Formula	Space group	Case	Theory	Remark	Result
Fe2Co2Pd	-	film with its surfaces parallel to the (101) planes, around 11 Å in thickness, indices relative to the ordered structure's axes, outermost Co exchanged for Ir	DFT (r2SCAN)	-	DOS near E_F (about ±0.2 eV) 0.627 states/eV per atom; spin polarization ratio near the Fermi energy -43.62 %; largest atomic spin magnetic moment 3.177 μB
thallium hexafluorogermanate (11-20) surface	No. 164	film thickness 5.8 Å	DFT (LDA)	-	calculated E_g (direct) 4.845 eV
Sc2LiAlGa	Pmc21	-	DFT (r2SCAN)	-	mean interatomic distance between aluminum and its 9 nearest neighbouring atoms 2.844 Å
Rb2TeSe2 (1 1 0) surface	No. 36	film thickness 6.3 Å	DFT (PBEsol)	-	ionization energy 3.86 eV
LaNiAu2	Cmcm	(001) surface, 7.5 Å film	vdW-DF-C09	doubtful: it includes the strain energy of another functional's geometry	specific surface energy 1.84 J/m²
HfZrZn4	F-43m	neutral Zn vacancy, 24-atom cell	DFT (PBEsol)	-	DOS near E_F (about ±0.4 eV) 0.967 states/eV per atom
Ta5Co	C2/m	(100) surface, 14.4 Å film	DFT (r2SCAN)	doubtful: it includes the strain energy of another functional's geometry	specific surface energy 3.07 J/m²
gallium selenide	-	2D form	PBE0@PBE	-	calculated width of the largest electronic gap close to E_F 3.506 eV; calculated E_gap (HOMO-LUMO) 3.506 eV
Li2SrAsH	No. 63	-	SG4	-	m_h* (harmonic average over directions) 0.356 m0; G_H 30.81 GPa; VRH Young's modulus 73.37 GPa; Voigt-Reuss-Hill Poisson ratio ν_VRH 0.191; polycrystalline longitudinal sound velocity 4.785 km/s
In2GaPAs2	P3m1	-	hybrid DFT (HSE06)	-	calculated width of the largest electronic gap close to E_F 0.498 eV; calculated E_gap (HOMO-LUMO) 0.498 eV
CaSbO4	No. 2	-	MACE-MPA-0 (machine-learned potential)	without LO-TO splitting	maximum zone-center phonon frequency (no LO-TO splitting) 887 cm-1
Cd5HgSbSe5	R3	close pair	r2SCAN+D3(BJ)-ATM	-	defect pairing energy (negative when pairing is favourable) -0.824 eV
Li2OsCl6	No. 148	2D form, 2 layers thick	r2SCAN+rVV10	-	net spin moment 0.22 Bohr magnetons per atom
LaYCN2O2	P3m1	neutral La vacancy, 28-atom cell, from the pure elements	SevenNet-l3i5 (machine-learned potential)	-	energy of formation 11.66 eV
MgYPt2Si2 (11-20) surface	No. 164	film thickness 6.3 Å	hybrid DFT (HSE06)	-	E_vac − E_F 4.26 eV
Ba5V5O14	P-3m1	-	DFT (r2SCAN)	-	DOS near E_F (about ±0.4 eV) 0.264 states/eV per atom; spin polarization ratio near the Fermi energy 96.57 %; largest atomic spin magnetic moment 1.770 μB
Ca2Au2Cu (1 0 0) surface	No. 71	film thickness 4.2 Å	AM05	-	E_vac − E_F 2.88 eV
SrCuInSe3 (0 0 1) surface	No. 11	film thickness 17.0 Å	DFT (PBEsol)	-	E_vac − E_F 5.04 eV
Sb4O5Cl2	No. 14	sulfur at the chlorine position, 1 out of 8	DFT (PBEsol)	-	total magnetic moment per cell 1 μB; largest atomic spin magnetic moment 0.325 μB
HfZr5Al6	No. 12	mid pair	DFT (r2SCAN)	-	DOS near E_F (about ±0.4 eV) 0.686 states/eV per atom; defect pairing energy (negative when pairing is favourable) -0.007 eV
RaPdO3	No. 186	silver at the palladium position, 1 out of 6	DFT (PBEsol)	doubtful: the cell isn't fully relaxed	total magnetic moment per cell 1 μB; largest atomic spin magnetic moment 0.312 μB
chalcopyrite copper aluminum disulfide	-	antimony at the copper position, 1 out of 10	DFT (r2SCAN)	doubtful: the cells may differ in a second way, such as a distortion that only some of them made, so their differences needn't come from the stated change	avg. dopant–NN distance (4 neighbors) 2.707 Å
MgCd2ZnTe4	No. 111	-	DFT (PBEsol)	-	ΔE_f -0.48 eV/atom
Ta3V2N5	No. 187	neutral nitrogen vacancy (site 3 of 3), 40-site supercell, all Δμ = 0 relative to the elemental phases	DFT (r2SCAN)	-	energy of formation 4.90 eV